Simulation summary

Within r2SCAN-D4/SMD//B3LYP-D4 with no outer waters, the reaction of [SiO2(OH)2]²⁻ with C2H4O3 in water to give [SiO(C2H2O3)(OH)2]²⁻ and H2O (ligand, in any protonation state: glycolate) (remark: not checked against measurements, and ωB97M-V/SMD's mean absolute error on binding constants is 8.1 log units) is found to have a log_10 K (25 °C) of 15.7.

Si(OH)4 + C2H2O4 = Si(C2HO4)(OH)3(H2O) (aqueous) (ligand, in any protonation state: oxalate) was studied in r2SCAN-D4/SMD//B3LYP-D4 with no outer waters (remark: not checked against measurements, and ωB97M-V/SMD's mean absolute error on binding constants is 8.1 log units), where its log_10 K (25 °C) equals -7.4.

Within ωB97M-V/C-PCM//B3LYP-D4 with no outer waters, the uptake of one C4H6O6 molecule by [As(OH)3](aq) to produce [As(C4H4O6)(OH)](aq) with loss of 2 H2O (ligand, in any protonation state: L-tartrate) (remark: not checked against measurements, and ωB97M-V/SMD's mean absolute error on binding constants is 8.1 log units) is found to have a log_10 K (25 °C) of 0.3.

Within r2SCAN-D4/SMD//B3LYP-D4 with no outer waters, the uptake of one C3H6O3 molecule by [TaO(OH)3(H2O)2](aq) to produce [Ta(C3H4O3)(OH)3(H2O)](aq) with loss of 2 H2O (ligand, in any protonation state: L-lactate) (remark: not checked against measurements, and ωB97M-V/SMD's mean absolute error on binding constants is 8.1 log units) is found to have a log_10 K (25 °C) of 10.0.

the reaction of [Ge(OH)6]²⁻ with C2H5NO2 in water to give [Ge(C2H4NO2)(OH)5]²⁻ and H2O (ligand, in any protonation state: glycinate) was studied in ωB97M-V/SMD//B3LYP-D4 with no outer waters (remark: not checked against measurements, and ωB97M-V/SMD's mean absolute error on binding constants is 8.1 log units), where its log_10 K (25 °C) equals 5.2 and its ΔrG⦵(25 °C) equals -29.5 kJ/mol.

the aqueous equilibrium [MoO3(OH)]⁻ + C6H6O2 ⇌ [MoO2(C6H4O2)(OH)(H2O)]⁻ (ligand, in any protonation state: catecholate) was studied in LC-ωPBE-D3(BJ)/SMD//B3LYP-D4 with no outer waters (remark: not checked against measurements, and ωB97M-V/SMD's mean absolute error on binding constants is 8.1 log units), where its log_10 K (25 °C) equals -0.8.

Within PBE0-D3(BJ)/SMD//B3LYP-D4 with no outer waters and a literature proton hydration energy, the aqueous equilibrium [PtCl(OH)3(H2O)2] + Cl⁻ + H⁺ ⇌ [PtCl2(OH)2(H2O)2] + H2O (remark: not checked against measurements, and ωB97M-V/SMD's mean absolute error on binding constants is 8.1 log units) is found to have a log_10 K (25 °C) of 14.5.

the uptake of one C4H6O4 molecule by [Ti(OH)4(H2O)2](aq) to produce [Ti(C4H5O4)(OH)3(H2O)](aq) with loss of 2 H2O (ligand, in any protonation state: succinate) was studied in ωB97M-V/SMD//B3LYP-D4 with no outer waters (remark: not checked against measurements, and ωB97M-V/SMD's mean absolute error on binding constants is 8.1 log units), where its log_10 K (25 °C) equals 5.8 and its ΔrG⦵(25 °C) equals -33.3 kJ/mol.

Within ωB97M-V/SMD//B3LYP-D4 with 12 explicit outer waters, the uptake of one C4H7NO4 molecule by [TaO(OH)3(H2O)2](aq) to produce [Ta(C4H5NO4)(OH)3](aq) with loss of 3 H2O (ligand, in any protonation state: L-aspartate) (remark: not checked against measurements, and ωB97M-V/SMD's mean absolute error on binding constants is 1.8 log units) is found to have a log_10 K (25 °C) of 3.4 and a ΔrG⦵(25 °C) of -19.4 kJ/mol.

Within ωB97M-V/SMD//B3LYP-D4 with 12 explicit outer waters plus a DLPNO-CCSD(T) correction found without them, [TaO(OH)3(H2O)2](aq) + CH4N2O(aq) = [Ta(CH4N2O)(OH)5](aq) + H2O (ligand, in any protonation state: urea) (remark: not checked against measurements, and ωB97M-V/SMD's mean absolute error on binding constants is 1.8 log units) is found to have a log_10 K (25 °C) of -3.8.

[MoO2(OH)2(H2O)](aq) + C2H5NO2(aq) = [MoO2(C2H4NO2)(OH)(H2O)](aq) + H2O (ligand, in any protonation state: glycinate) was studied in r2SCAN-D4/SMD//B3LYP-D4 with no outer waters (remark: not checked against measurements, and ωB97M-V/SMD's mean absolute error on binding constants is 8.1 log units), where its log_10 K (25 °C) equals 2.4.

the aqueous equilibrium [MoO3(C2H4NO2)(OH)]²⁻ + C2H5NO2 ⇌ [MoO3(C2H4NO2)2]²⁻ + H2O (ligand, in any protonation state: glycinate) was studied in PBE0-D3(BJ)/SMD//B3LYP-D4 with no outer waters (remark: not checked against measurements, and ωB97M-V/SMD's mean absolute error on binding constants is 8.1 log units), where its log_10 K (25 °C) equals 3.1.

the aqueous equilibrium [Ge(HO2)2(OH)4]²⁻ + H2O2 ⇌ [Ge(HO2)3(OH)3]²⁻ + H2O (ligand, in any protonation state: peroxide) was studied in ωB97M-V/SMD//B3LYP-D4 with no outer waters (remark: not checked against measurements, and ωB97M-V/SMD's mean absolute error on binding constants is 8.1 log units), where its log_10 K (25 °C) equals 1.1 and its ΔrG⦵(25 °C) equals -6.2 kJ/mol.

the complex formation equilibrium HF + [ZrF(OH)(H2O)6]²⁺ ⇌ [ZrF2(H2O)6]²⁺ + H2O in aqueous medium was studied in ωB97M-V/SMD//B3LYP-D4 with no outer waters (remark: not checked against measurements, and ωB97M-V/SMD's mean absolute error on binding constants is 8.1 log units), where its log_10 K (25 °C) equals 9.5 and its ΔrG⦵(25 °C) equals -54.3 kJ/mol.

Within LC-ωPBE-D3(BJ)/SMD//B3LYP-D4 with no outer waters, the uptake of one C3H7NO2 molecule by [Zr(OH)4(H2O)2](aq) to produce [Zr(C3H6NO2)(OH)3(H2O)](aq) with loss of 2 H2O (ligand, in any protonation state: L-alaninate) (remark: not checked against measurements, and ωB97M-V/SMD's mean absolute error on binding constants is 8.1 log units) is found to have a log_10 K (25 °C) of 7.6.

the complex formation equilibrium C2H4O2 + [Zr(OH)2(H2O)6]²⁺ ⇌ [Zr(C2H3O2)(OH)(H2O)6]²⁺ + H2O in aqueous medium (ligand, in any protonation state: acetate) was studied in PBE0-D3(BJ)/SMD//B3LYP-D4 with 12 explicit outer waters (remark: not checked against measurements, and ωB97M-V/SMD's mean absolute error on binding constants is 1.8 log units), where its log_10 K (25 °C) equals 0.9.